First-principles data

Compound & Space group & Case & Functional & Remark & Highest phonon wavenumber at q = 0 (without LO–TO splitting) [cm⁻¹] \\
\hline
AuAgPb4 & P4/mmm, No. 123 & - & PET-OMAD-S (machine-learned potential) & without LO-TO splitting & 105 \\
Ba2Ga3Si & P6/mmm, No. 191 & under biaxial strain of -2% in the (11-20) plane & GGA-PBEsol & without LO-TO splitting & 334 \\